Simulation summary

CsCl-type AlSc by BEEF-vdW, with its ensemble's spread -> formation enthalpy -0.45 eV atom⁻¹
antiferroelectric orthorhombic HfO3Pb by vdW-DF3-opt2 -> formation enthalpy -2.72 eV atom⁻¹
rock-salt VN (Fm-3m) by rVV10 -> lattice parameter along the a axis 4.157 Å; vs observed: a = 4.129 Å (fcc)
chalcopyrite CuInTe2 by HSE06, corrected for spin-orbit coupling -> formation enthalpy -0.42 eV atom⁻¹; vs observed: formation enthalpy = -107.1 kJ/mol, or -0.2775 eV/atom